{"compound": "amorphous SiO2 with 4.1 OH per nm²", "system": "MoO2Cl2 adsorbed on a full inhibitor layer of methanesulfonic acid (bound by MeSO3H + OH* → CH3SO3* + H2O; 3.4 per nm²), 1.45 nm² cell", "method": "transition-state theory on ωB97M-V//r2SCAN+rVV10", "remark": "not checked against measurements; one patch of a glass that a learned potential made; the slab has a lower form; with estimated vibrations", "Arrhenius activation energy of molecular desorption (400 °C) [eV]": 0.53, "log10 of the rate constant of molecular desorption in s⁻¹ (250 °C)": 11.3, "log10 of the rate constant of molecular desorption in s⁻¹ (400 °C)": 12.4, "log10 of the rate constant of molecular desorption in s⁻¹ (550 °C)": 13.1}